Simulation summary

1. a-In-Ga-O (cation ratio In:Ga = 1:5), Ga atom (bonded to 4 O at 1.82 to 1.87 Å) (the higher in coupling of 2 such), quenched sample no. 1, free of defects: r²SCAN (remark: such values missed their lab check; a learned potential made the glass) ⁷¹Ga QCC (C_Q) 7.2 MHz, asymmetry parameter of the nuclear quadrupole interaction 0.76
2. one oxygen atom replacing a host atom in the outermost atomic plane of the stepped (211) face of iridium, optimized geometry has O off its nominal site: BEEF-vdW on rescaled rev-vdW-DF2 geometries (remark: the same calculation in rev-vdW-DF2 missed its lab check on pure metals) substitution energy ΔE_sub (O reservoir: H₂O gas minus H₂, Ir reservoir: solid Ir) 0.61 eV, energy of the impurity at this site relative to the same kind of site 4.6 Å deep (negative means more stable here) -3.59 eV
3. unsupported 6-cation-layer HfO₂ (100) slab cleaved from the antipolar Pbca phase, clean surfaces, biaxial strain ε = -1.5%, indices of the 10.0 × 5.2 × 5.0 Å bulk cell: r2SCAN+rVV10 (remark: not checked against measurements) interlayer spacing between cation layers 1 and 2 (numbered from the surface with the higher vacuum level) 2.608 Å, interlayer spacing between cation layers 2 and 3 (numbered from the surface with the higher vacuum level) 2.706 Å, interlayer spacing between cation layers 3 and 4 (numbered from the surface with the higher vacuum level) 2.341 Å, interlayer spacing between cation layers 4 and 5 (numbered from the surface with the higher vacuum level) 2.716 Å, interlayer spacing between cation layers 5 and 6 (numbered from the surface with the higher vacuum level) 2.296 Å
4. amorphous SiO₂ with 4.1 Si-CH₃ groups/nm², F atom (bonded to Si of the surface) of reacted BF3 (split into CH3BF2 (with CH3 from the slab, with no bond to the surface) and F (on Si)), adsorbed at an areal density of 0.69/nm²: r2SCAN+rVV10 (remark: one small patch, and a learned potential made the glass; other products may be lower) F–Si bond length to the surface 1.59 Å, height along the surface normal, measured from the adsorbate-free slab's topmost heavy atom -0.9 Å
5. wurtzite AlN with 4.17% B on the cation sublattice, (0001)-oriented film at +3% epitaxial strain, biaxial, one Al₄₆B₂N₄₈ special quasirandom structure, uniform switching through the hexagonal layered (h-BN-type) phase: DFT-LDA (remark: not checked against measurements) ΔE_sw (switching barrier) 207.3 meV per formula unit, energy of the switched state referenced to the as-built state, dopants staying on the same sites 0.0 meV per formula unit
6. pristine (111) facet of Au, ordered monolayer of the thiol C6HF5S (R-SH → RS* + ½ H2, R = pentafluorophenyl): rev-vdW-DF2 (remark: this kind of calculation missed its lab check; without the metal adatoms that real thiolates bind; without the herringbone reconstruction) surface density that minimises the energy per adsorbed molecule (2.75, 3.43 and 3.92 compared) 3.43 molecules/nm²
7. Si(100)-(2×1):Cl with one Cl on each dimer atom, etch step (*Si)2(*SiCl)SiCl → the surface without it + SiCl2(g) (SiCl2 leaving, with its neighbour's Cl), simulation cell with a 1.18 nm² cross-section parallel to the surface: HSE06-D3(BJ)//r2SCAN+rVV10 (remark: r2SCAN+rVV10 missed its lab check on barriers; for the first to leave a perfect terrace; other bonds change too) maximum energy climb along the path through desorption, from any state to a later one 5.78 eV
8. antiparallel bilayer of HfSe2 with its upper layer shifted 5/12 of the cell's long diagonal from AbC CbA stacking, under a vertical pressure of 4 GPa, sites lettered from the bottom, anions in capitals, AbC AcB is at 1/3: r2SCAN+rVV10 (remark: not checked against measurements) relative stacking energy (enthalpy) with AbC AcB set to zero 20.55 meV per unit cell, interlayer distance between facing atomic planes 2.854 Å, ΔV (top vacuum − bottom vacuum) 60.0 mV
9. gas-phase reaction Hf(OMe)3(OtBu) → Hf(OH)(OMe)3 + Me2C=CH2: ωB97M-V//PBE0-D3(BJ) (remark: not checked against measurements) enthalpy of activation at 298 K (one step) 254.7 kJ mol⁻¹, single-step Gibbs free energy barrier at 298 K and 1 bar 253 kJ mol⁻¹, single-step Gibbs free energy barrier at 500 K and 1 bar 252 kJ mol⁻¹, single-step Gibbs free energy barrier at 700 K and 1 bar 250 kJ mol⁻¹
10. hydrolysis of the Si–H bond of the silicon cluster model Si(SiH₃)(OH)₂-H in water, associative mechanism, in pure water, 3 extra water molecules treated explicitly: PBE0-D3(BJ)/SMD//B3LYP-D4 (remark: this method missed its lab check) Δ‡G at 25 °C (greatest increase from the reactants or any preceding local minimum) 83.3 kJ mol⁻¹, log10 of the Eyring rate constant per bond (s⁻¹) in pure water at 25 °C -1.8
11. Cu₂O(100) with 5.6×10¹⁴ cm⁻² bridging OH (copper native oxide model), reaction O-H* + RuCp2 → O-Ru(C5H5)* + CpH (RuCp2 = bis(cyclopentadienyl)ruthenium), cell footprint 1.43 nm², gas pressure set to 10 Pa: transition-state theory on r2SCAN+rVV10 (remark: this method missed its lab check on sticking probabilities; with estimated vibrations) log10 A (s⁻¹), reaction from the adsorbed state, 250 °C 12.8, log10 of the rate constant from the adsorbed state in s⁻¹ at 250 °C -6.5
12. the reaction CH3C(N)N* → CH3CN* + N* on Co(0001): harmonic transition-state theory on RPBE//rev-vdW-DF2 (remark: the program warned about an electronic state) log₁₀ of the forward rate constant k_f (s⁻¹) at 200 °C 4.9, log₁₀ of the forward rate constant k_f (s⁻¹) at 300 °C 6.4, log₁₀ of the forward rate constant k_f (s⁻¹) at 400 °C 7.5, log10(k_rev/s⁻¹) at 300 °C, per site at unit coverages 3.7